First-principles data

According to HSE06, Y4GaScN6 (C2/m, #12) has a mean distance from Y to its 6 nearest neighbours of 2.391 Å and a mean distance from Ga to its 6 nearest neighbours of 2.350 Å.